Simulation summary

Compound  Symmetry  Case  Theory  Result
FeTaB  P-62m, hexagonal  -  r²SCAN  minimum Fe–B interatomic distance 2.15 Å; minimum Ta–B interatomic distance 2.41 Å
AcLi2KSb2  P-3m1, trigonal  -  r2SCAN+rVV10  electron effective mass 0.65 m_e
Na2Fe(SO4)2·2H2O  P2_1/c, monoclinic  -  r2SCAN+U  E_f -1.64 eV atom⁻¹
CrBaRbS4  P2_1/m, monoclinic  -  r2SCAN+rVV10  Bader partial charge averaged over Rb sites 0.84 e; Bader partial charge averaged over Ba sites 1.48 e; Bader partial charge averaged over Cr sites 1.35 e; Bader partial charge averaged over S sites -0.92 e
EuPbI4  P2/m, monoclinic  -  r2SCAN+rVV10  cell volume per atom 43.0 Å3/atom
PaHSe2  R3m, rhombohedral  -  r2SCAN+rVV10  elastic constant C11 160 GPa; elastic constant C12 44.0 GPa; elastic constant C13 8.8 GPa; elastic constant C33 38.0 GPa; elastic constant C44 6.5 GPa; elastic constant C14 1.5 GPa
Ir2Te3  R-3c, rhombohedral  193Ir Mössbauer spectrum  r²SCAN  chemical isomer shift of Ir relative to iridium metal -0.56 mm/s
NbMnBa2O6  C2/c, monoclinic  -  r2SCAN+U  average spin moment ms per Mn site including the moments it induces 4 μ_B
cubic perovskite RbMgF3  Pm-3m  -  r²SCAN  Bader partial charge averaged over Rb sites 0.89 e; Bader partial charge averaged over Mg sites 1.80 e; Bader partial charge averaged over F sites -0.90 e
LaPt3Zn2  P6/mmm  -  r²SCAN  intensity reflection coefficient at 450 nm 63 %; intensity reflection coefficient at 550 nm 57 %; intensity reflection coefficient at 633 nm 57 %; intensity reflection coefficient at 650 nm 58 %
Sn5Cu2La4  C2/m, monoclinic  -  r²SCAN  unscreened Drude ħω_p 1.94 eV; lowest of the three principal unscreened plasma energies 1.09 eV; lowest bulk plasmon energy 12.63 eV; percentage of solar radiation absorbed by an opaque slab 46 %; fraction of daylight transmitted by a 10-nm-thick film 24 %; spectral width of the hyperbolic regime 0.00 eV
IrCuF6  P-1, triclinic  -  r2SCAN shifted to the HSE06 gap  theoretical absorption onset energy minus bandgap 0.05 eV; direct absorption onset at α = 10 μm⁻¹ 2.17 eV; linear absorption coefficient (direct transitions, 589 nm) 0.00 per μm; ideal solar cell efficiency η (thickness L = 0.5 μm, direct absorption) 19.8 %